First-principles data

At the r2SCAN+rVV10 level, monoclinic Sr2Si2Se5 (#14) shows an electron mass (at 23° from the normal to the bc plane) of 0.93 m_e, an electron mass (along b) of 0.96 m_e and an electron mass (at 3° from [10−1]) of 2.5 m_e. According to DFT (r2SCAN), tetragonal Y3IrS2 (#139) has a nearest neighbours (Y–Ir) of 2.69 Å and a nearest neighbours (Y–S) of 2.82 Å. At the DFT (r2SCAN) level, triclinic CaTh(PO4)2 (#2) shows an electrons per atom (filled shells, Th 6d) of 1.3, a band centre from the valence band top (filled shells, Th 6d) of -3.74 eV, an electrons per atom (filled shells, Th 5f) of 0.5, a band centre from the valence band top (filled shells, Th 5f) of -2.39 eV, an electrons per atom (filled shells, P 3p) of 1.0 and a band centre from the valence band top (filled shells, P 3p) of -4.90 eV. At the r2SCAN+U level, rhombohedral NaCeIn2I6 (#146) shows a mean Bader basin volume (Na) of 10.6 Å³, a mean Bader basin volume (Ce) of 22.6 Å³, a mean Bader basin volume (In) of 34.8 Å³ and a mean Bader basin volume (I) of 55.4 Å³. According to DFT (r2SCAN), orthorhombic La3Pt3Si7 (#38) has an electrons per atom (filled shells, La 5d) of 2.3, a band centre from the Fermi level (filled shells, La 5d) of -2.99 eV, an electrons per atom (filled shells, La 4f) of 0.2, a band centre from the Fermi level (filled shells, La 4f) of -1.99 eV, an electrons per atom (filled shells, Pt 5d) of 8.9 and a band centre from the Fermi level (filled shells, Pt 5d) of -4.65 eV. At the DFT (r2SCAN) level, Ti5Si2Te (I4/mcm) shows a formation energy of -0.77 eV/atom. At the r2SCAN+rVV10 level, monoclinic RbCu2ICl2 (#11) shows a field gradient Vzz (Rb) of 1.69 ×10²¹ V/m², a field gradient's asymmetry (Rb) of 0.02, a quadrupole coupling size (Rb) of 5.44 MHz, a highest NQR line (Rb) of 2.72 MHz, a field gradient Vzz (Cu) of 2.65 ×10²¹ V/m² and a field gradient's asymmetry (Cu) of 0.55. At the DFT (r2SCAN) level, monoclinic Ta4Cr2Ge3C3 (#15) shows a states at the Fermi level per eV per atom of its element (Ta 5d) of 0.50, a states at the Fermi level per eV per atom of its element (Cr 3d) of 0.97, a states at the Fermi level per eV per atom of its element (Ge 4s) of 0.029, a states at the Fermi level per eV per atom of its element (Ge 4p) of 0.26 and a states at the Fermi level per eV per atom of its element (C 2p) of 0.094. According to DFT (r2SCAN), monoclinic Sc2Fe17C2 (#12) has a mean Bader basin volume (Sc) of 11.1 Å³, a mean Bader basin volume (Fe) of 12.8 Å³ and a mean Bader basin volume (C) of 10.9 Å³. At the DFT (r2SCAN) level, tetragonal PrFe2Ge2 (#139) shows an absorption of a small sphere in water (400 to 700 nm) of 17 μm²/μm³ and an absorption of a small sphere in water (700 to 1350 nm) of 6.1 μm²/μm³. At the r2SCAN+rVV10 level, triclinic C18H26CuN4O4S2 (#2) shows a nearest neighbours (N–H) of 1.02 Å, a nearest neighbours (H–C) of 1.08 Å, a nearest neighbours (C–C) of 1.39 Å, a nearest neighbours (O–S) of 1.46 Å, a nearest neighbours (N–C) of 1.47 Å and a nearest neighbours (N–Cu) of 1.99 Å. At the DFT (r2SCAN) level, rhombohedral CaIrF6 (#148) shows a bulk over shear modulus of 1.19, a longitudinal sound speed of 2.54 km/s, a transverse sound speed of 1.60 km/s, a mean sound speed of 1.76 km/s, a Debye temperature of 213 K and a minimum lattice thermal conductivity of 0.53 W/(m K). According to DFT (r2SCAN), orthorhombic Zr3OsCu (#63) has a field gradient Vzz (Cu) of -1.74 ×10²¹ V/m², a field gradient's asymmetry (Cu) of 0.08, a quadrupole coupling size (Cu) of 9.26 MHz and a highest NQR line (Cu) of 4.63 MHz. According to r2SCAN+rVV10, K5O2Br (Cmcm) has an electron density of states mass of 0.46 m_e, an effective density of conduction states at 300 K of 7.7e+18 per cm³, a distance to the next conduction band of 0.64 eV, a hole mass of 14 m_e, a hole density of states mass of 18 m_e and an effective density of valence states at 300 K of 1.9e+21 per cm³. According to DFT (r2SCAN), MoMnCo (Imma) has a wavelength (dip in reflectance) of 620 nm and a reflectance (dip in reflectance) of 60 %. According to DFT (r2SCAN), TiNb3In2C2 (P3m1) has an elastic constant (C11) of 297 GPa, an elastic constant (C12) of 96.6 GPa, an elastic constant (C13) of 98.5 GPa, an elastic constant (C33) of 284 GPa, an elastic constant (C44) of 107 GPa and an elastic constant (C14) of 3.0 GPa. According to r2SCAN+U+rVV10, trigonal RbYVBr6 (#163) has an effective density of valence states at 300 K of 1.7e+21 per cm³, a distance to the next valence band of its spin of 0.00 eV and a distance to the valence top of the other spin of 1.64 eV. At the r2SCAN+rVV10 level, monoclinic KPuSnS3 (#11) shows an electron mass within layers of 6.9 m_e, an electron density of states mass of 8.0 m_e, an effective density of conduction states at 300 K of 5.7e+20 per cm³, a distance to the next conduction band of its spin of 0.00 eV, a distance to the conduction bottom of the other spin of 0.15 eV and a hole mass of 1.9 m_e. According to DFT (r2SCAN), orthorhombic VMo2 (#63) has a unscreened plasma energy of free electrons of 6.57 eV, a least unscreened plasma energy over polarisations of 6.00 eV, a lowest plasmon of 11.12 eV, a plasmonic quality −ε1/ε2 at 633 nm of 0.04, a sunlight absorbed by an opaque piece of 34 % and a daylight through a 10 nm film of 14 %. According to DFT (r2SCAN), orthorhombic Sc4AuGeO (#63) has a calculated band gap with spin-orbit coupling of 0.00 eV. According to r2SCAN+rVV10 shifted to the HSE06 gap, monoclinic ordered BI2Br (#6) has a refractive index at 589 nm (along b) of 1.76, a refractive index at 589 nm (at 29° from a) of 2.10 and a refractive index at 589 nm (at 58° from c) of 2.15. According to DFT (r2SCAN), Pb3Zn3PoO6(PO4)2 (P321) has a mean Bader charge (Pb) of 1.51 e, a mean Bader charge (Zn) of 1.38 e, a mean Bader charge (P) of 3.85 e, a mean Bader charge (Po) of 3.01 e and a mean Bader charge (O) of -1.38 e. At the r2SCAN+rVV10 level, tetragonal Y4GeTe3 (#139) shows a plasma frequency of 3.92 eV, a rms Fermi velocity of 6.54 ×10⁵ m/s, a resistivity times mean free path of 21.9 ×10⁻¹⁶ Ω m², a lowest plasma frequency of 3.21 eV, a highest plasma frequency of 4.23 eV and a resistivity times mean free path along best axis of 19.2 ×10⁻¹⁶ Ω m². According to DFT (r2SCAN), orthorhombic GdPd2Ga (#62) has a magnetisation of 1.16 T and a spin polarisation at Fermi level of -2 %.